First-principles data

Formula; Space group; System; Theory; Work function [eV]
cobalt sulfarsenide (CoAsS); Pmn2_1, no. 31; (0 1 0) slab, thickness t = 13.6 Å; vdW-DF2; 4.63